A Zn atom (bonded to 3 O; to 4 O without the defect; 2.60 Å from the defect) at an O vacancy (charge 0; the missing O was bonded to 1 In, 1 Ga and 1 Zn; nearest metals In at 1.4 Å, Ga at 1.4 Å, Zn at 2.6 Å, Zn at 3.4 Å and Zn at 3.5 Å) in amorphous InGaZnO4 of low density (5.24 g/cm³) was studied in r2SCAN meta-GGA (remark: such values missed their lab check; a learned potential made the glass), where its zinc-67 quadrupolar coupling C_Q equals 54.5 MHz and its asymmetry parameter of the nuclear quadrupole interaction equals 0.13.